{"formula": "monoclinic Co2Ni3PtGe6", "sg": "Pm", "xc": "DFT (PBEsol)", "mean atomic volume [Å^3/atom]": 13.1}
{"formula": "tetragonal Rb2TiBrCl5", "sg": "I4mm", "case": "uniaxial strain ∥ [110]: +2.25%", "xc": "DFT (r2SCAN)", "mean atomic volume [Å^3/atom]": 28.8}